## (0001) LaF₃, ligand transfer F* + B(OCH3)3 → OCH3* + BF(OCH3)2, which hands OCH3 to a top La atom (originally bonded to 9 F), 1.33 nm² cell
transition-state theory on ωB97M-V//r2SCAN+rVV10 results
remark: r2SCAN+rVV10 missed its lab check on barriers; a higher saddle may lie on the way; a lower path may exist; the products lie above the transition state; the saddle covers only a later part of the step
log10 of the reaction rate per free site (s⁻¹) from the gas at 1 Torr and 250 °C: -1.0
log10 of the reaction rate per free site (s⁻¹) from the gas at 1 Torr and 350 °C: -1.0
log10 of the first-order rate constant in s⁻¹ for reaction of the adsorbed reactant at 150 °C: -1.5
log10 of the first-order rate constant in s⁻¹ for reaction of the adsorbed reactant at 250 °C: 1.3
log10 of the first-order rate constant in s⁻¹ for reaction of the adsorbed reactant at 350 °C: 3.1

## silicon-rich amorphous SiN:H network in which H makes up 13% of the atoms (Si₅₂N₅₆H₁₆ cell), reaction Si-Si + HCl → Si-Cl + H-Si of one molecule with one Si-Si bond, at one 2.28 Å bond picked as typical, with the attacked Si bonded to 2 N and 2 Si, and the leaving Si to 2 N and 2 Si at angles of 86°, 102° and 119° to the bond
PBE0-D3(BJ) on r2SCAN+rVV10 geometries results
remark: barely checked against measurements; the glass is a bond-switching model; other bonds change too; probably about 0.2 eV too low, to judge by coupled cluster on molecules; the highest of 2 saddles; the attacked bond doesn't fully break
ΔE‡ (relative to the separated gas molecule and glass): 1.51 eV
activation energy Ea from the lowest-energy pre-reaction state at the bond: 1.32 eV

## fluorinated anatase TiO2(101), with 5.2 terminal F and 5.2 bridging F per nm², after replacing 1.7 O per nm² by 2 F each, 1.16 nm² cell
r2SCAN+rVV10 results
remark: a rebuilt layer, which a real surface needn't reach
number of cleaved back bonds in the supercell: 2

## amorphous ternary oxide containing indium and gallium in a mole ratio of 1 to 5, O atom (bonded to 3 Ga; 2.85 Å from the defect) at interstitial H (charge +1; as a hydroxyl; nearest metals Ga at 2.3 Å, Ga at 2.5 Å, Ga at 2.6 Å, Ga at 3.0 Å and Ga at 3.2 Å)
LAK on r2SCAN geometries results
remark: such values missed their lab check; a learned potential made the glass
¹⁷O quadrupole coupling C_Q (eQV_zz/h): 5.12 MHz

## step CHCC* → CH* + C2* on the θ phase of CuAl₂, (101) facet, Al/Cu-terminated
rev-vdW-DF2 results
remark: the surface itself rearranges
C–C distance at the transition state (breaking bond): 2.09 Å
absolute value of the transition-state imaginary frequency, frozen slab: 267 cm^-1
net Bader charge of the adsorbate at the transition state: -3.67 e
ZPE difference between transition state and initial state: -0.07 eV

## amorphous SiO₂ with 4.1 OH/nm², band of the Si-O stretch of OH bonded to Si (mixed with the motion of the slab's own bonds; the higher in wavenumber of 2 such; one mode per cell) at the reacting site before the step O-H* + O-Si(nPr)Cl2* → (O)2Si(nPr)Cl* + HCl (earlier: Si(nPr)Cl3 binds at O-H and loses Cl as HCl), 1.5 nm² cell
DFT-PBEsol results
remark: one small patch, and a learned potential made the glass
mean bond distance of the stretching bonds: 1.620 Å

## the reactant complex of the gas-phase abstraction Ni(tmeda)Cl2 + F → Ni(CH3N(CH3)CH2CHN(CH3)CH3)Cl2 + HF, doublet; tmeda: tetramethylethylenediamine
ωB97X-D3(BJ) results
remark: spin-contaminated
r_C–H (bond cleaved in the reaction): 1.10 Å
Mayer bond order for the carbon–hydrogen bond that undergoes cleavage in the reaction: 0.91
F–H distance (bond formed in the reaction): 2.33 Å
MBO(F–H) for the bond formed during the reaction: 0.00

## Ru/Si-terminated CsCl-type RuSi(110) precovered with 4.1 I per nm², with RuCl₂(CO)₃ adsorbed, 0.97 nm² cell
r2SCAN+rVV10//rev-vdW-DF2 results
remark: the same calculation in rev-vdW-DF2 missed its lab check on clean surfaces
chemisorption or physisorption energy (negative if bound): -1.96 eV

## OSG network (SiCOH) of composition Si₃₀C₁₀O₅₅H₃₀ with a third as many CH3 groups as silicon atoms, reaction Si-CH3 + CH3OH → Si-OCH3 + CH4 of one molecule with one Si-CH3 bond, at one 1.83 Å bond picked as typical, with the attacked Si bonded to O at 1.61, O at 1.63, O at 1.65 and C at 1.83 Å, and the leaving C to 3 H and 1 Si at angles of 110°, 111° and 112° to the bond
PBE0-D3(BJ) on r2SCAN+rVV10 geometries results
remark: not checked against measurements; the glass is a bond-switching model
pre-reaction complex (PRC) formation energy from the free gas molecule and the empty glass host: -0.44 eV

## silicon nitride wet-etch step in which aqueous HF with H₃PO₄ breaks the Si-N bond of the model cluster Si(NH₂)(OH)₂-N(SiH₃)₂, 3 further explicit waters, etchant at 1 mol/L, its parts already together, associative path
LC-ωPBE-D3(BJ)/SMD//B3LYP-D4 results
remark: this method missed its lab check
free energy of the product complex with respect to the isolated reactants at 25 °C: -64.9 kJ mol⁻¹

## stibnite antimony trisulfide (space group No. 62), Au interstitial (Auᵢ)
DFT-HSE06 results
remark: a lower state may be missing; spin-orbit coupling matters here, and is left out; less sure for a partly filled d or f shell; a charge may not be stable; this method missed its lab check
charge-state transition level (+3/+1) referenced to the VBM: 0.20 eV
charge-state transition level (+3/+1) under the CBM: 1.63 eV

## H added to a regular Si-Si bond near the interface of SiO₂ on unstrained Si₀.₂₅Ge₀.₇₅(001), 0.7 Å into the Si0.25Ge0.75 from interface 2
DFT-HSE06 results
remark: one site in one model; not checked against measurements
dissociation energy for release of a free H atom, defect charge q = 0 in both initial and final states: 1.16 eV
hydrogen binding energy referenced to the free atom (Fermi energy at the Si₀.₂₅Ge₀.₇₅ valence-band maximum, positive if favourable): 1.64 eV

## initially clean TiN(100) with 22.4 O atoms added per nm², recoil ejection of Ti from the surface, kick along the outward normal to the Ti atom, which has 5 Ti-O bonds to the surface and lies 2.15 Å below the highest atom, 0.71 nm² cell at 0 K, one trajectory after a recoil of 14.77 eV
r2SCAN molecular dynamics results
maximum restoring force F_max on Ti: 5.36 eV/Å
titanium height increase Δh at peak force: 0.36 Å
emission angle with respect to the normal at the moment the titanium escapes the surface: 4 degrees
surface-parallel component of the Ti kinetic energy at escape: 0.00 eV
E_kin of the slab at the instant the ejected Ti clears the surface: 2.29 eV
maximum atomic displacement in the slab as the Ti atom clears the surface: 0.65 Å

## CuAu (space group No. 123), (001) cleavage, L10 structure
DFT-r2SCAN results
remark: this method missed its lab check; leaves out plastic flow and lattice trapping
lowest mode-I Griffith critical stress intensity KG among all crack-front directions: 0.442 MPa m^0.5
Griffith fracture toughness K_Ic (max. over crack front orientations): 0.508 MPa m^0.5

## AlSb (aluminum antimonide) (space group No. 216), in shear on (111) along [11-2], other stresses relaxed
RPBE results
true stress in shear at 21% strain: 3.45 GPa
true stress in shear at 24.5% strain: 3.69 GPa
true stress in shear at 28% strain: 3.78 GPa
true stress in shear at 31.5% strain: 3.80 GPa
true stress in shear at 35% strain: 3.72 GPa
true stress in shear at 38.5% strain: 3.61 GPa

## β-Si₃N₄(0001) with NH₂ and NH coverages of 6.0 and 6.0 nm⁻², band of the N-H stretch of hydrogen-bonded NH bonded to two Si (the higher in wavenumber of 2 such; one mode per cell) at the reacting site before the step N-H* + N-Hf(NH2)3* → (N)2Hf(NH2)2* + NH3 (earlier: HfCl4 binds at N-H and loses Cl as HCl, then NH3 replaces the grafted group's Cl with NH2, releasing HCl (three times)), 1.5 nm² cell
DFT-PBEsol results
remark: not checked against measurements
IR intensity per cell with the field normal to the surface: 120 km/mol